Ba₃Cs₄Na₅ (Amm2) / MS2 (remark: doubtful: it includes the strain energy of another functional's geometry) / CsBa₂–CsNa₂ mixing energy (P63/mmc endmembers as reference): 36.40 meV atom⁻¹